Calculated properties

Cu2GeSe3 (#36) by DFT-r2SCAN => energy relative to the Imm2 structure 11.82 meV/atom